Calculated properties

- orthorhombic WNb2TaS8 [Pmm2, No. 25], antimony replacing sulfur (next to 1 Nb and 2 Ta), 1 in 16: DFT-HSE06 (remark: doubtful: it includes the strain energy of another functional's geometry) substitution energy 2.3 eV
- hexagonal Pt5Fe [P-62m, No. 189], zinc replacing iron, 1 in 6: PET-OMat-S (machine-learned potential) substitution energy -0.3 eV
- δ-Ni2Al3 [P-3m1, No. 164], silver replacing nickel, 1 in 12: MACE-MPA-0 (machine-learned potential) substitution energy 1.8 eV
- trigonal NbS [P3m1, No. 156], boron replacing sulfur, 1 in 18: DFT-HSE06 substitution energy 0.1 eV
- AlB2-type HfB2 [P6/mmm], W substituting for Hf, 1 in 8: DFT-r2SCAN substitution energy 2.9 eV
- monoclinic FeAs4 [C2/m, No. 12], selenium replacing arsenic (next to 3 As and 1 Fe), 1 in 24: r2SCAN+rVV10 substitution energy 0.8 eV
- monoclinic Ga4Zn2Y3 [C2/m, No. 12], tantalum replacing yttrium (site 2 of 2), 1 in 9: DFT-r2SCAN substitution energy 2.4 eV
- tetragonal NiCeB4 [I4/mmm, No. 139], neodymium replacing cerium (21-fold site), 1 in 4: DFT-PBEsol substitution energy 0.1 eV
- tetragonal Ni2ZrSi2 [I4/mmm, No. 139], hafnium replacing zirconium, 1 in 5: PET-OMAD-S (machine-learned potential) substitution energy 0.3 eV
- PdAu6 [P4/mmm], Hg substituting for Au (10-fold site), 1 in 24: rev-vdW-DF2 (remark: doubtful: it includes the strain energy of another functional's geometry) substitution energy -0.1 eV
- trigonal ordered NbWS3.5Te0.5 [P3m1, No. 156], tantalum replacing tungsten (site 2 of 2), 1 in 6: HSE06+D3(BJ) substitution energy -1.2 eV
- tetragonal In2CdO4 [I41/amd, No. 141], copper replacing cadmium, 1 in 4: r2SCAN+D3(BJ) substitution energy 2.4 eV